PBE+D3(BJ) predicts that SnPtS$_{4}$ in P2/m has a minimum first-shell coordination distance d$_{min}$ of Sn of 2.553 angstrom and a maximum distance from Sn to its first-shell neighbors of 2.580 angstrom.
DFT (PBEsol) gives SnWO$_{5}$ in Pm a minimum first-shell coordination distance d$_{min}$ of Sn of 1.953 angstrom and a maximum distance from Sn to its first-shell neighbors of 2.167 angstrom.
DFT (PBEsol) predicts that SnSiO4 in P2 has a minimum first-shell coordination distance d$_{min}$ of Sn of 1.929 angstrom and a maximum distance from Sn to its first-shell neighbors of 2.297 angstrom.
DFT-LDA predicts that AgCu$_{5}$Sn$_{2}$ in Pm has a minimum first-shell coordination distance d$_{min}$ of Sn of 2.663 angstrom and a maximum distance from Sn to its first-shell neighbors of 2.934 angstrom.